Simulation summary

r2SCAN on r2SCAN+rVV10 geometries gives the adsorbed product of the step O-Mn(EtCp)* + HCOOH → O-Mn(O2CH)* + EtCpH (earlier: Mn(EtCp)2 binds at O-H and loses EtCp as EtCpH) on (101) face of alpha-cristobalite SiO2 carrying 4.9 hydroxyls per square nanometre as single silanols (adsorbed at an areal density of 0.61/nm²) (remark: the product may have lower forms) a vacuum level with the adsorbate relative to that of the adsorbate-free surface of -0.24 eV. CCSD(T)//ωB97X-D3(BJ) gives the gas-phase dissociative ionization e⁻ + SbH(tBu)2 → SbH(tBu)⁺ (rearranged) + tBu + 2 e⁻ (remark: not checked against measurements) a minimum energy thermochemically required for the reaction at 0 K of 9.66 eV. r2SCAN ΔSCF on r2SCAN+rVV10 geometries predicts that an O atom (in C3H8AlO2; bonded to C and Al; accepting an H bond from O) of the adsorbed product of the step O-AlMe(OiPr)* + H2O → O-Al(OH)(OiPr)* + CH4 (earlier: AlMe2(OiPr) monomer binds at O-H and loses Me as CH4) on amorphous Ta2O5 with 4.7 OH per nm² (coverage 0.79 per nm²) (remark: its lab check passed, but had no case like this; one small patch, and a learned potential made the glass; the surface is metastable, as it has a lower form; the product may have lower forms) has a binding energy Eb of the oxygen 1s level with respect to the vacuum level of the surface without adsorbates (calibrated to one measured line) of 535.72 eV, an O 1s core-level shift with respect to the substrate line of 0.49 eV, an initial-state part of BE(O 1s) − BE(substrate O 1s) of -0.92 eV and a final-state contribution to the O 1s core-level shift relative to the substrate peak of 1.41 eV. PBEsol on r2SCAN geometries gives K migration by the vacancy mechanism in Ti (space group P63/mmc) (on Ti's site, paired with a vacancy of Ti) (remark: the same calculation in r2SCAN missed its lab check on differences between solutes; a structure wasn't relaxed in its final electronic state) a diffusion activation energy at the equilibrium vacancy concentration of 2.36 eV and an activation energy for diffusion with a frozen-in vacancy concentration of 0.14 eV.